First-principles data

With PBEsol ΔSCF on r²SCAN+rVV10 geometries, we obtain for a C atom (in C4H12N2Sb; bonded to 3 H and N; 1.1 Å above the adsorbate-free surface's top heavy atom; one of 3 alike) of the adsorbed product of the step O-H* + Sb(NMe2)3 → O-Sb(NMe2)2* + HNMe2 on hydroxylated (-111) surface of monoclinic HfO2 with 2.3 terminal and 2.3 bridging OH groups per nm² (coverage 0.76 × 10¹⁴ cm⁻²) (remark: not checked against measurements; the product may have lower forms; less sure, as electrons probably drifted into a level that the hole pulls down) a core-level C 1s binding-energy shift (relative to C bonded to 3 H and N in gaseous Sb(NMe2)3) of -0.20 eV.
With r²SCAN ΔSCF on r²SCAN+rVV10 geometries, we obtain for a C atom (bonded to H, C and 2 Co) of intact adsorbed dicobalt hexacarbonyl tert-butylacetylene on hydroxylated (-111) face of monoclinic-phase ZrO2 bearing 4.5 bridging OH groups per square nanometer (coverage 0.75 × 10¹⁴ cm⁻²) (remark: not checked against measurements; at best metastable, as a reacted form is lower; less sure, as electrons probably drifted into a level that the hole pulls down) a core-level C 1s binding-energy shift (relative to C bonded to H, C and 2 Co in gaseous CCTBA) of -0.86 eV and a final-state (screening) part of the C 1s shift (relative to C bonded to H, C and 2 Co in gaseous CCTBA) of -0.94 eV.
With PBEsol ΔSCF on r²SCAN+rVV10 geometries, we obtain for a C atom (bonded to H and 2 C; one of 4 alike) of intact adsorbed benzotriazole on bare alpha-Al2O3 (0001) (coverage 0.73 × 10¹⁴ cm⁻²) (remark: not checked against measurements; less sure, as electrons probably drifted into a level that the hole pulls down) a core-level C 1s binding-energy shift (relative to C bonded to H and 2 C in gaseous benzotriazole, a mean over 4 such atoms) of -0.44 eV.
With HSE06 ΔSCF on r²SCAN+rVV10 geometries, we obtain for a C atom (in a molecule with no bond to the surface; bonded to H, 2 C and Hf; one of 8 alike) of intact adsorbed Hf(MeCp)2Me(OMe) on amorphous SiO2 with 4.1 OH per nm² (coverage 0.69 per nm²) (remark: not checked against measurements; one small patch, and a learned potential made the glass; the surface is metastable, as it has a lower form) a core-level C 1s binding-energy shift (relative to C bonded to H, 2 C and Hf in gaseous Hf(MeCp)2Me(OMe), a mean over 8 such atoms) of 0.20 eV.
With r²SCAN ΔSCF on r²SCAN+rVV10 geometries, we obtain for a C atom (bonded to H, 2 C and Ru; one of 4 alike) of intact adsorbed tricarbonyl(1,3-cyclohexadiene)ruthenium on Ru(0001) with one hcp-bound O atom per four top-layer Ru atoms (2×2 periodicity) (coverage 0.99 × 10¹⁴ cm⁻²) (remark: not checked against measurements) a core-level C 1s binding-energy shift (relative to C bonded to H, 2 C and Ru in gaseous Ru(chd)(CO)3, a mean over 4 such atoms, after adding the adsorbate-free surface's work function) of -1.39 eV, an initial-state part of the C 1s shift (relative to C bonded to H, 2 C and Ru in gaseous Ru(chd)(CO)3, a mean over 4 such atoms, after adding the adsorbate-free surface's work function) of 0.76 eV and a final-state (screening) part of the C 1s shift (relative to C bonded to H, 2 C and Ru in gaseous Ru(chd)(CO)3, a mean over 4 such atoms, after adding the adsorbate-free surface's work function) of -2.15 eV.